Computed values

Crystal; System; Theory; Remark; Electron barrier (interface that the polarization points away from) [eV]; Electron barrier (interface that the polarization points toward) [eV]; Hole barrier (interface that the polarization points away from) [eV]; Hole barrier (interface that the polarization points toward) [eV]
short-circuited metal-insulator-metal stack (metal: Mo(110), insulator: wurtzite Al0.67Sc0.33N(0001)); 8 cation planes thick, ordered alloy with zigzag chains of the rarer cation, bcc Mo strained to fit the film, abrupt single-domain model, with Hf in place of all the outermost cations at its top interface, polarized away from the top interface; HSE06 band edges on the r2SCAN+rVV10 line-up; this method missed its lab check; 1.28; 1.76; 2.95; 2.46